Simulation summary

the Br-loss channel forming GeBr3⁻ in DEA to gaseous GeBr4 was studied in B2GP-PLYP-D3(BJ)//ωB97X-D3(BJ) (remark: not checked against measurements), where its thermodynamic threshold energy at 0 K equals -0.73 eV.

the reaction RuH2(CO)4(g) + e⁻ → RuH2(CO)3(g) + CO⁺(g) + 2e⁻ was studied in ωB97M-V//ωB97X-D3(BJ) (remark: not checked against measurements), where its thermodynamic threshold energy at 0 K equals 15.72 eV.

Within r²SCAN-D4//ωB97X-D3(BJ), the F-loss channel forming SbBr2⁻ in DEA to gaseous SbFBr2 (remark: not checked against measurements; a ground state's spin is unsure) is found to have a thermodynamic threshold energy at 0 K of 2.55 eV.

the Cl-loss channel forming AsO2⁻ in DEA to gaseous AsO2Cl was studied in ωB97M-V//ωB97X-D3(BJ) (remark: not checked against measurements), where its thermodynamic threshold energy at 0 K equals -0.97 eV.

Within ωB97M-V//ωB97X-D3(BJ), the Cl-loss channel forming RuFCl⁻ in DEA to gaseous RuFCl2 (remark: not checked against measurements) is found to have a thermodynamic threshold energy at 0 K of -0.02 eV.

the gas-phase dissociative ionization e⁻ + n-C3F7 → C2F4 + CF3⁺ + 2 e⁻ (parent molecule: heptafluoropropyl radical) was studied in B2GP-PLYP-D3(BJ)//ωB97X-D3(BJ) (remark: not checked against measurements), where its thermodynamic threshold energy at 0 K equals 10.80 eV.

Within B2GP-PLYP-D3(BJ)//ωB97X-D3(BJ), the reaction GeO2(g) + e⁻ → GeO⁺(g) + O(g) + 2e⁻ (remark: not checked against measurements) is found to have a thermodynamic threshold energy at 0 K of 13.95 eV.

Within r²SCAN-D4//ωB97X-D3(BJ), the gas-phase dissociative electron attachment e⁻ + HfEtCl3 → HfCl3⁻ + C2H5 (remark: not checked against measurements) is found to have a thermodynamic threshold energy at 0 K of 1.87 eV.

the gas-phase ion-pair formation e⁻ + SiH2 → SiH⁺ + H⁻ + e⁻ was studied in B2GP-PLYP-D3(BJ)//ωB97X-D3(BJ) (remark: not checked against measurements), where its thermodynamic threshold energy at 0 K equals 10.50 eV.

Within PBE0-D3(BJ)//ωB97X-D3(BJ), the gas-phase dissociative electron attachment e⁻ + InBr3(OMe2) → InBr2(OMe2)⁻ + Br (remark: not checked against measurements) is found to have a thermodynamic threshold energy at 0 K of 0.54 eV.

Within ωB97M-V//ωB97X-D3(BJ), ion-pair production in the gas phase (e + CCl2Br2 → CCl2Br⁺ + Br⁻ + e) (remark: not checked against measurements) is found to have a thermodynamic threshold energy at 0 K of 6.88 eV.

Within CCSD(T)//ωB97X-D3(BJ), the gas-phase dissociative ionization e⁻ + SeCl(OiPr) → SeCl⁺ + OiPr + 2 e⁻ (remark: not checked against measurements) is found to have a thermodynamic threshold energy at 0 K of 11.83 eV.

the gas-phase dissociative ionization e⁻ + CF2=C=CF2 → C3F3⁺ + F + 2 e⁻ (parent molecule: tetrafluoroallene) was studied in CCSD(T)//ωB97X-D3(BJ), where its thermodynamic threshold energy at 0 K equals 13.18 eV.

ion-pair production in the gas phase (e + SnF2Cl2 → SnF2Cl⁺ + Cl⁻ + e) was studied in CCSD(T)//ωB97X-D3(BJ) (remark: not checked against measurements), where its thermodynamic threshold energy at 0 K equals 9.59 eV.

Within PBE0-D3(BJ)//ωB97X-D3(BJ), the IrCl3 + O⁻ channel of DEA to gaseous IrOCl3 (remark: not checked against measurements) is found to have a thermodynamic threshold energy at 0 K of 2.39 eV.

the gas-phase EI fragmentation pathway CoF2(OH) + e⁻ → [CoF2]⁺ + OH + 2e⁻ was studied in B2GP-PLYP-D3(BJ)//ωB97X-D3(BJ) (remark: not checked against measurements), where its thermodynamic threshold energy at 0 K equals 13.23 eV.

Within ωB97M-V//ωB97X-D3(BJ), the Cl-loss channel forming C2F3⁻ in DEA to gaseous C2F3Cl (parent molecule: chlorotrifluoroethylene) (remark: not checked against measurements) is found to have a thermodynamic threshold energy at 0 K of 1.80 eV.

Within r²SCAN-D4//ωB97X-D3(BJ), the gas-phase dissociative ionization e⁻ + BCl(NEt2) → B(NEt2)⁺ + Cl + 2 e⁻ (remark: not checked against measurements) is found to have a thermodynamic threshold energy at 0 K of 11.67 eV.

Within ωB97M-V//ωB97X-D3(BJ), ion-pair production in the gas phase (e + WHF3 → WF3⁺ + H⁻ + e) (remark: not checked against measurements; a ground state's spin is unsure; spin-contaminated) is found to have a thermodynamic threshold energy at 0 K of 10.51 eV.

the O-loss channel forming VOCl⁻ in DEA to gaseous VO2Cl was studied in CCSD(T)//ωB97X-D3(BJ) (remark: not checked against measurements; a large triples correction), where its thermodynamic threshold energy at 0 K equals 4.06 eV.

Within CCSD(T)//ωB97X-D3(BJ), the gas-phase dissociative ionization e⁻ + GeH2(AsH3) → GeH2 + AsH3⁺ + 2 e⁻ (remark: not checked against measurements) is found to have a thermodynamic threshold energy at 0 K of 10.33 eV.

the gas-phase dissociative electron attachment e⁻ + mmp → CH3OCH2C(O)CH3⁻ + CH3 (parent molecule: 1-methoxy-2-methyl-2-propoxyl radical) was studied in r²SCAN-D4//ωB97X-D3(BJ) (remark: not checked against measurements), where its thermodynamic threshold energy at 0 K equals 0.69 eV.

Within r²SCAN-D4//ωB97X-D3(BJ), the gas-phase dissociative electron attachment e⁻ + GeCl3(SMe) → GeCl2(SMe) + Cl⁻ (remark: not checked against measurements) is found to have a thermodynamic threshold energy at 0 K of 0.11 eV.

the Pt(OH) + O⁻ channel of DEA to gaseous PtO(OH) was studied in ωB97M-V//ωB97X-D3(BJ) (remark: not checked against measurements; unsure, as CCSD(T) disagrees), where its thermodynamic threshold energy at 0 K equals 2.64 eV.

the gas-phase dissociative ionization e⁻ + SiF2(OEt) → SiF2⁺ + OEt + 2 e⁻ was studied in CCSD(T)//ωB97X-D3(BJ) (remark: not checked against measurements; a structure keeps a stray imaginary mode), where its thermodynamic threshold energy at 0 K equals 13.65 eV.

the reaction ClO2(g) + e⁻ → ClO⁺(g) + O(g) + 2e⁻ was studied in CCSD(T)//ωB97X-D3(BJ) (remark: not checked against measurements), where its thermodynamic threshold energy at 0 K equals 13.22 eV.

Within PBE0-D3(BJ)//ωB97X-D3(BJ), the gas-phase dissociative electron attachment e⁻ + SiI(OMe)3 → SiI(OMe)2⁻ + OCH3 (remark: not checked against measurements) is found to have a thermodynamic threshold energy at 0 K of 2.56 eV.

Within ωB97M-V//ωB97X-D3(BJ), the gas-phase dissociative electron attachment e⁻ + MoO2Cl2(NMe3) → MoOCl2(NMe3)⁻ + O (remark: not checked against measurements; far from the other functionals) is found to have a thermodynamic threshold energy at 0 K of 4.07 eV.

the gas-phase dissociative ionization e⁻ + FeI3 → FeI2 + I⁺ + 2 e⁻ was studied in B2GP-PLYP-D3(BJ)//ωB97X-D3(BJ) (remark: not checked against measurements; includes a large, rough spin-orbit shift), where its thermodynamic threshold energy at 0 K equals 11.49 eV.

Within PBE0-D3(BJ)//ωB97X-D3(BJ), gas-phase dissociative attachment (e + GaF3(CO) → CO + GaF3⁻) (remark: not checked against measurements) is found to have a thermodynamic threshold energy at 0 K of -1.35 eV.

Within B2GP-PLYP-D3(BJ)//ωB97X-D3(BJ), the gas-phase ion-pair formation e⁻ + AlH(NMe2) → Al(NMe2)⁺ + H⁻ + e⁻ (remark: not checked against measurements) is found to have a thermodynamic threshold energy at 0 K of 9.02 eV.

Within PBE0-D3(BJ)//ωB97X-D3(BJ), the gas-phase EI fragmentation pathway Fe(NO)2 + e⁻ → [Fe(NO)]⁺ + NO + 2e⁻ (remark: not checked against measurements) is found to have a thermodynamic threshold energy at 0 K of 9.69 eV.